Compound, Space group, Case, Functional, Remark, Result
Mo4Se7Te, Cm, +2% uniaxial strain along [001], r²SCAN+D3(BJ), -, unit-cell parameter a 26.93 Å; unit-cell edge length b 3.316 Å; lattice parameter c 5.878 Å; calculated density 6.897 g/cm³; mean distance to the closest neighbouring atom 2.544 Å; d_min(Te–first shell) 2.698 Å
RhFeO3, Pnma, -, DFT (r2SCAN), -, maximum atom-resolved spin moment 3.970 μB
GeSi2O6, C222, -, PW91, doubtful, reciprocal of the direction-averaged inverse hole effective mass 3.062 m0
VRe7GeSi13, Cm, -, DFT (PBE), -, volume 14.0 Å³/atom
Ga3Al3Sb3Bi2As, Cm, under an applied pressure of 6 GPa, PET-MAD-S 1.6 (machine-learned potential), -, volume 26.3 Å³/atom
Ta2CrC3, Immm, -1% biaxial strain in the (001) plane, DFT (PBEsol), -, unit-cell parameter a 3.066 Å; unit-cell edge length b 4.327 Å; lattice parameter c 9.225 Å; calculated density 12.21 g/cm³; mean distance to the closest neighbouring atom 2.142 Å; d_min(Ta–first shell) 2.150 Å
Pt4GeSi3, Pmc21, -1% uniaxial strain along [010], DFT (r2SCAN), "doubtful: the average over energy may be far from the value at the Fermi level itself, and can even change the other way", density of electronic states g(E) within roughly 0.4 eV on either side of the Fermi level 0.234 states/eV per atom
Ta3Nb3Ga2, Pmm2, -, DFT (PBEsol), -, calculated density 11.85 g/cm³; mean distance to the closest neighbouring atom 2.611 Å; unit-cell parameter a 5.068 Å; unit-cell edge length b 5.183 Å; lattice parameter c 5.125 Å; average nearest-neighbor distance at the 12-coordinate Ga site 2.866 Å
Bi2TiAlO6, Fm-3m, at 3 GPa, PET-OMat-S (machine-learned potential), -, volume 11.5 Å³/atom
ordered Ge1.5Si1.5P4, Pm, -, DFT (PBEsol), -, average nearest-neighbor distance at the 3-coordinate P site 2.300 Å
CaMg2PBi, P3m1, +1.2% biaxial strain in the (11-20) plane, MACE-MPA-0+D3(BJ) (machine-learned potential), without LO-TO splitting, maximum zone-center phonon frequency (no LO-TO splitting) 297 cm^-1
HfVN2, P4/mmm, -, DFT (r2SCAN), not the ground state; doubtful, volume 10.6 Å³/atom